First-principles data

compound & symmetry & system & theory & remark & result \\
\hline
Mg2LaZnP3 & P63/mmc & - & r²SCAN & - & hole mass (harmonic mean over directions) 0.288 m_e \\
K3TaSe3Te & Cmc21 & - & r²SCAN & - & hole mass (harmonic mean over directions) 1.020 m_e \\
tetragonal Y3Ta2N5O2 & I4/mmm & at p = 15 GPa & PBEsol & doubtful: the gap is so narrow that the bands may be inverted & hole mass (harmonic mean over directions) 0.122 m_e \\
monoclinic MgGaSiN3 & Cc & (001)-plane biaxial strain: +2%, cell clamped out of plane & PBEsol & - & hole mass (harmonic mean over directions) 1.309 m_e; energy relative to the unstrained cell 11.66 meV/atom; mean in-plane stress, positive in tension 8.396 GPa \\
cubic NaScRuH6 & F-43m & - & SCAN+rVV10 & - & hole mass (harmonic mean over directions) 5.387 m_e \\
NaAs4N3O6 & P6/mmm & - & SOGGA & - & hole mass (harmonic mean over directions) 1.740 m_e; median energy of the optical transitions 6.865 eV \\
rhombohedral BaCaBiBr & R-3m & under uniaxial strain of -3% in the [1-100] direction & PBEsol & - & hole mass (harmonic mean over directions) 1.152 m_e; energy relative to the unstrained cell 3.115 meV/atom; uniaxial stress, positive in tension -0.828 GPa \\
monoclinic AsFI2 & Cm & - & mTASK & doubtful & hole mass (harmonic mean over directions) 0.504 m_e \\
triclinic C5H9NO6S & P-1 & under uniaxial strain of +3% in the [001] direction & rVV10 & doubtful & hole mass (harmonic mean over directions) 5.156 m_e \\
triclinic C6Cl4F8N2O6 & P-1 & - & r²SCAN & doubtful & hole mass (harmonic mean over directions) 2.658 m_e \\
orthorhombic GeSc2S4 & Cccm & - & LDA & - & hole mass (harmonic mean over directions) 1.128 m_e \\
tetragonal ordered Si0.5Ge0.5S2 & I-4 & (100)-plane biaxial strain: -1% & LDA & doubtful & hole mass (harmonic mean over directions) 1.133 m_e \\
CH4N2Te & P21212 & - & HSE12s+SOC & doubtful & hole mass (harmonic mean over directions) 0.910 m_e \\
monoclinic BeAs2 & C2/c & at p = 12 GPa & r²SCAN & - & hole mass (harmonic mean over directions) 0.188 m_e \\
rhombohedral ordered Mg0.2Cd0.8Se0.4Te0.6 & R3m & - & PBEsol+D3 & - & hole mass (harmonic mean over directions) 0.206 m_e \\
tetragonal C5H12Se4 & I-4 & - & HSE06 & doubtful & hole mass (harmonic mean over directions) 4.032 m_e \\
monoclinic Al6N2P3As & Cm & - & PBEsol & doubtful: the gap is so narrow that the bands may be inverted & hole mass (harmonic mean over directions) 0.334 m_e \\
CaAg2SnSe4 & I-42m & on the lattice of CaAg2SnS4 & PBEsol+D3 & doubtful & hole mass (harmonic mean over directions) 0.392 m_e \\
cubic AgBaCoH6 & F-43m & - & r2SCAN-L & doubtful & hole mass (harmonic mean over directions) 4.894 m_e \\
trigonal ordered HfSnS2.5Se1.5 & P3m1 & - & TM & - & hole mass (harmonic mean over directions) 0.330 m_e \\
chalcopyrite CuAlSe2 & - & - & PBEsol & - & hole mass (harmonic mean over directions) 0.317 m_e \\
BaLaAuTe3 & Cmcm & - & r²SCAN & - & hole mass (harmonic mean over directions) 0.327 m_e \\
monoclinic Tl2Se5 & C2/m & - & OFR2 & doubtful & hole mass (harmonic mean over directions) 0.697 m_e \\
monoclinic Si2H7NS & Cc & - & LDA & doubtful & hole mass (harmonic mean over directions) 1.711 m_e \\
tetragonal ordered Ba0.5Sr0.5AuSF & P4mm & - & PBEsol & - & hole mass (harmonic mean over directions) 0.584 m_e \\
monoclinic InSH & Pm & under uniaxial strain of -1% in the [001] direction & r2SCAN+D4 & - & hole mass (harmonic mean over directions) 2.528 m_e \\
rhombohedral ScAlO3 & R-3 & - & SCAN & - & hole mass (harmonic mean over directions) 1.090 m_e \\
orthorhombic Nb2SbO7F & Cmmm & (001)-plane biaxial strain: +3%, cell clamped out of plane & HSE06 & doubtful & hole mass (harmonic mean over directions) 2.277 m_e \\
orthorhombic FeSn2TaO8 & Immm & - & r2SCAN+rVV10 & not the ground state & hole mass (harmonic mean over directions) 2.190 m_e; largest spin moment on one atom 4.069 μB \\
Yb2H3Br & P-3m1 & - & r²SCAN & 4f levels left out & hole mass (harmonic mean over directions) 0.240 m_e; shear modulus (Hill average) 38.15 GPa; Young's modulus (Hill average) 92.60 GPa; elastic constant C11 113.5 GPa; elastic constant C12 35.84 GPa \\
tetragonal ordered Zr0.5Ti0.5O2 & I4_1md & at p = 3 GPa & revTPSS & - & hole mass (harmonic mean over directions) 1.991 m_e \\
tetragonal SrSc2S4 & I422 & - & PBEsol & - & hole mass (harmonic mean over directions) 1.157 m_e \\